- Ba3LaBi3 [R3c], temperature: 900, bands: hse06, carriers: holes, doping: 19: strained cells' levels (r2SCAN, without spin-orbit coupling) deformation potential E_def of the valence band 1.4 eV
- LiMgSb [P4/nmm], temperature: 900, bands: hse06, carriers: holes, doping: 19: strained cells' levels (r2SCAN, without spin-orbit coupling) deformation potential E_def of the valence band 3.5 eV
- KTl3Cu4O4 [Cm], temperature: 300, bands: hse06, carriers: holes, doping: 19: strained cells' levels (r2SCAN, without spin-orbit coupling) deformation potential E_def of the valence band 1.2 eV
- Li4BaSe3 [R-3m], temperature: 300, bands: hse06, carriers: holes, doping: 19: strained cells' levels (r2SCAN, without spin-orbit coupling) deformation potential E_def of the valence band 2.1 eV
- Sb4Se5S [R3m], temperature: 600, bands: hse06, carriers: holes, doping: 19: strained cells' levels (r2SCAN, without spin-orbit coupling) deformation potential E_def of the valence band 5.1 eV
- Lu3Au3Sb4 [I-43d], temperature: 600, bands: hse06, carriers: holes, doping: 19: strained cells' levels (r2SCAN, without spin-orbit coupling) deformation potential E_def of the valence band 0.8 eV
- Se3S [P3_121], temperature: 600, bands: hse06, carriers: holes, doping: 19: strained cells' levels (r2SCAN, without spin-orbit coupling) deformation potential E_def of the valence band 1.9 eV
- Ag2HgSiTe4 [Pc]: strained cells' levels (r2SCAN, without spin-orbit coupling) deformation potential E_def of the valence band 2.8 eV
- Ba2AgBi [Fm-3m], temperature: 300, bands: hse06, carriers: holes, doping: 19: strained cells' levels (r2SCAN, without spin-orbit coupling) deformation potential E_def of the valence band 0.2 eV
- Cd4Te3S [Pmm2]: strained cells' levels (r2SCAN, without spin-orbit coupling) deformation potential E_def of the valence band 2.1 eV
- half-Heusler TaCoSn [F-43m], temperature: 900, bands: hse06, carriers: holes, doping: 19: strained cells' levels (r2SCAN, without spin-orbit coupling) deformation potential E_def of the valence band 1.4 eV
- TiAuAl [F-43m], temperature: 300, bands: hse06, carriers: holes, doping: 19: strained cells' levels (r2SCAN, without spin-orbit coupling) deformation potential E_def of the valence band 1.4 eV
- CsCu2VTe4 [C2], temperature: 600, bands: hse06, carriers: holes, doping: 19: strained cells' levels (r2SCAN, without spin-orbit coupling) deformation potential E_def of the valence band 0.6 eV
- Y2Sc2Te3Se2S2 [P2/m]: strained cells' levels (r2SCAN, without spin-orbit coupling) deformation potential E_def of the valence band 2.9 eV
- Cs2PtIr2Te6 [P-31m], temperature: 300, bands: hse06, carriers: holes, doping: 19: strained cells' levels (r2SCAN, without spin-orbit coupling) deformation potential E_def of the valence band 2.8 eV
- NaAlSn4Ge [P1], temperature: 900, bands: hse06, carriers: holes, doping: 19: strained cells' levels (r2SCAN, without spin-orbit coupling) deformation potential E_def of the valence band 2.1 eV
- BaHgSnP2 [Cc], temperature: 600, bands: hse06, carriers: holes, doping: 19: strained cells' levels (r2SCAN, without spin-orbit coupling) deformation potential E_def of the valence band 0.9 eV
- LiZr3Co3SnBi2 [P3m1], temperature: 900, bands: hse06, carriers: holes, doping: 19: strained cells' levels (r2SCAN, without spin-orbit coupling) deformation potential E_def of the valence band 1.9 eV
- Si4TeS2 [Pmn2_1], temperature: 900, bands: hse06, carriers: holes, doping: 19: strained cells' levels (r2SCAN, without spin-orbit coupling) deformation potential E_def of the valence band 2.7 eV
- BiSbTe3 [R3m], temperature: 600, bands: hse06, carriers: holes, doping: 19: strained cells' levels (r2SCAN, without spin-orbit coupling) deformation potential E_def of the valence band 4.6 eV
- Th3As4 [I-43d], temperature: 600, bands: hse06, carriers: holes, doping: 19: strained cells' levels (r2SCAN, without spin-orbit coupling) deformation potential E_def of the valence band 3.0 eV
- YTa3S6 [P6_322], temperature: 900, bands: hse06, carriers: holes, doping: 19: strained cells' levels (r2SCAN, without spin-orbit coupling) deformation potential E_def of the valence band 3.5 eV
- CdTe2 [Pnnm], temperature: 600, bands: hse06, carriers: holes, doping: 19: strained cells' levels (r2SCAN, without spin-orbit coupling) deformation potential E_def of the valence band 2.5 eV
- Ag2CdSnTe4 [I-4], temperature: 300, bands: hse06, carriers: holes, doping: 19: strained cells' levels (r2SCAN, without spin-orbit coupling) deformation potential E_def of the valence band 2.9 eV
- chalcopyrite AgGaTe2, temperature: 600, bands: hse06, carriers: holes, doping: 19: strained cells' levels (r2SCAN, without spin-orbit coupling) deformation potential E_def of the valence band 2.8 eV
- CdAs2 [Aea2], temperature: 300, bands: hse06, carriers: holes, doping: 19: strained cells' levels (r2SCAN, without spin-orbit coupling) deformation potential E_def of the valence band 1.3 eV
- Sn3As3P [I2_13], temperature: 900, bands: hse06, carriers: holes, doping: 19: strained cells' levels (r2SCAN, without spin-orbit coupling) deformation potential E_def of the valence band 1.2 eV